Simulation summary

Q: What does r²SCAN give for a Zn atom (bonded to 4 O; 3.15 Å from the defect) (the higher in shift of 2 such) at interstitial H (charge +1; as a hydroxyl; nearest metals Ga at 2.4 Å, Zn at 2.4 Å, Zn at 2.6 Å, Zn at 2.9 Å and Zn at 3.2 Å) in a-InGaZnO₄ cooled at a rate of 270 × 10¹² K/s (remark: not checked against measurements; a learned potential made the glass; without the cell's charged background, about 0.2 eV higher per unit of positive charge; with the core hole its sign may differ)?
A: The initial-state Zn 1s core-level binding energy shift relative to the Zn average in the defect-free film is -0.10 eV and the initial-state Zn 1s core-level binding energy shift relative to the same atom in the defect-free structure is 0.04 eV.

Q: What does r²SCAN give for a Zn atom (bonded to 4 O; 3.12 Å from the defect) at an O vacancy holding one H (charge -1; as H on metal; the missing O was bonded to 1 In, 1 Ga and 2 Zn; nearest metals In at 1.7 Å, In at 2.1 Å, Zn at 2.2 Å, Ga at 2.7 Å and Zn at 3.2 Å) in amorphous In-Ga-Zn oxide (In:Ga:Zn = 1:1:2) (remark: not checked against measurements; a learned potential made the glass; metals trap two of the electrons, and in HSE06 such forms are almost never as stable as charge +1; includes a lasting rearrangement of the glass; without the cell's charged background, about 0.2 eV higher per unit of positive charge; with the core hole its sign may differ)?
A: The initial-state Zn 1s core-level binding energy shift relative to the Zn average in the defect-free film is -0.30 eV and the initial-state Zn 1s core-level binding energy shift relative to the same atom in the defect-free structure is 0.23 eV.

Task: estimate the r²SCAN result for a Zn atom (bonded to 4 O; to 3 O without the defect; 2.80 Å from the defect) at an O vacancy holding one H (charge +1; as H on metal; the missing O was bonded to 1 In and 3 Zn; nearest metals Zn at 1.9 Å, In at 2.1 Å, Zn at 2.3 Å, Zn at 2.8 Å and Zn at 3.2 Å) in amorphous In-Zn-O with In:Zn = 1:3 (remark: not checked against measurements; a learned potential made the glass; without the cell's charged background, about 0.2 eV higher per unit of positive charge; with the core hole its sign may differ).
Answer: initial-state Zn 1s core-level binding energy shift relative to the Zn average in the defect-free film 0.57 eV and initial-state Zn 1s core-level binding energy shift relative to the same atom in the defect-free structure -0.30 eV